First-principles data

PBEsol on HSE06 bands with spin–orbit coupling gives ordered Ga0.5Al0.5P [P-4m2] (+3.6% (110) biaxial strain) (remark: doubtful) an electron mobility at 300 K (normal to the strained plane) of 152.6 cm²/(V s).